First-principles data

Within SevenNet-0 (machine-learned potential), hexagonal ReMoS4 in P-6m2 (remark: doubtful: it includes the strain energy of another functional's geometry) is found to have a ΔE_f of -0.6 eV atom⁻¹.

trigonal ordered W0.25Mo0.75N in P-3m1 was studied in PET-OMAD-S (machine-learned potential), where its ΔE_f equals -0.5 eV atom⁻¹.

rhombohedral Sr2SiCO6 in R32 was studied in DFT-LDA (remark: doubtful: it includes the strain energy of another functional's geometry), where its ΔE_f equals -2.7 eV atom⁻¹.

orthorhombic MoW2O9 in Cmmm was studied in DFT (PBEsol) (remark: doubtful: it includes the strain energy of another functional's geometry), where its ΔE_f equals -2.1 eV atom⁻¹.

hexagonal WPBr in P-6m2 was studied in PBE+D3(BJ), where its ΔE_f equals 0.1 eV atom⁻¹.

Within DFT (PBEsol), Ca3Y3Sn2 in Pmmm is found to have a ΔE_f of -0.4 eV atom⁻¹.

orthorhombic Ta2Se5 in Pmm2 was studied in DFT (PBE) (remark: doubtful: it includes the strain energy of another functional's geometry), where its ΔE_f equals -0.4 eV atom⁻¹.

w-BN was studied in MS2, where its ΔE_f equals -1.3 eV atom⁻¹. Measurements on it find a formation enthalpy of -262 kJ/mol (w-BN (wurtzitic), 298 K, derived from measured w-BN to h-BN transformation enthalpy, differential scanning calorimetry).

Within PET-OMat-S (machine-learned potential), Li2CaSrH6 in P4/mmm is found to have a ΔE_f of -0.5 eV atom⁻¹.

Within AM05, CdFe2O4 in I41/amd (remark: doubtful: it includes the strain energy of another functional's geometry) is found to have a ΔE_f of -1.1 eV atom⁻¹. In the lab, CdFe2O4 (Fd-3m) shows a formation enthalpy of -1065 kJ/mol (298 K).

monoclinic ordered Hf0.5Zr0.5O2 in P21/c was studied in DFT (PBE), where its ΔE_f equals -3.5 eV atom⁻¹.

tetragonal GaIn2PSb2 in I-4m2 was studied in revTPSS, where its ΔE_f equals -0.1 eV atom⁻¹.

Within SevenNet-l3i5 (machine-learned potential), cubic ordered Cd0.75Zn0.25O in Pm-3m is found to have a ΔE_f of -1.0 eV atom⁻¹.

Within vdW-DF, orthorhombic Ni3Ir5Ge4 in Pmm2 (remark: doubtful: it includes the strain energy of another functional's geometry) is found to have a ΔE_f of 0.1 eV atom⁻¹.

TaVS8 in P422 was studied in MS2 (remark: doubtful: it includes the strain energy of another functional's geometry), where its ΔE_f equals -0.5 eV atom⁻¹.

Within optB88-vdW, orthorhombic ordered In0.25Ga0.75P0.75Sb0.25 in Pmm2 is found to have a ΔE_f of -0.3 eV atom⁻¹.

Within PET-OMat-S (machine-learned potential), rocksalt HgS (remark: doubtful: it includes the strain energy of another functional's geometry) is found to have a ΔE_f of 0.1 eV atom⁻¹. In the lab, HgS (phase not stated) shows a formation enthalpy of -58.2 kJ/mol (298 K).

Within rev-vdW-DF2, orthorhombic GaSbSeTe2 in Imm2 is found to have a ΔE_f of -0.2 eV atom⁻¹.

cubic AlCu2Ru in Fm-3m was studied in PET-OMat-S (machine-learned potential), where its ΔE_f equals 0.0 eV atom⁻¹.

Within r2SCAN meta-GGA, a nanosheet of AsNbSe4 (remark: doubtful: it includes the strain energy of another functional's geometry) is found to have a ΔE_f of -0.3 eV atom⁻¹.

Within DFT-LDA, rhombohedral PtCo3Si4 in R3 (remark: doubtful: it includes the strain energy of another functional's geometry) is found to have a ΔE_f of -0.6 eV atom⁻¹.

Within DFT (PBEsol), tetragonal SnZrSr2O6 in P4/mmm (remark: doubtful: it includes the strain energy of another functional's geometry) is found to have a ΔE_f of -2.8 eV atom⁻¹.

Within DFT (PBE), GeSSe in Cc is found to have a ΔE_f of -0.3 eV atom⁻¹.

Within PET-MAD-S 1.6 (machine-learned potential), orthorhombic PbCsF2I in Pmmm is found to have a ΔE_f of -2.3 eV atom⁻¹.

Within DFT (PBEsol), rhombohedral Al2In3NSb4 in R3m is found to have a ΔE_f of 0.2 eV atom⁻¹.

tetragonal FeMo in P4/mmm was studied in DFT (PBE), where its ΔE_f equals 0.2 eV atom⁻¹.

Within r2SCAN meta-GGA, rhombohedral ZrPbY2O6 in R32 (remark: doubtful: it includes the strain energy of another functional's geometry) is found to have a ΔE_f of -3.1 eV atom⁻¹.

Within DFT (PBEsol), hexagonal CoGe in P63/mmc (remark: doubtful: it includes the strain energy of another functional's geometry) is found to have a ΔE_f of -0.1 eV atom⁻¹.

Within PBE+D3(BJ), monoclinic ordered TiSnS2.5Te1.5 in Pm is found to have a ΔE_f of -0.7 eV atom⁻¹.

tetragonal SnAl2BaO6 in P4/mmm was studied in rSCAN (remark: doubtful: it includes the strain energy of another functional's geometry), where its ΔE_f equals -2.5 eV atom⁻¹.

Within MACE-MPA-0 (machine-learned potential), tetragonal ordered In0.5Al0.5N in P-4m2 is found to have a ΔE_f of -0.7 eV atom⁻¹.

monoclinic MoSeTe in Pm was studied in vdW-DF-C09, where its ΔE_f equals -0.4 eV atom⁻¹.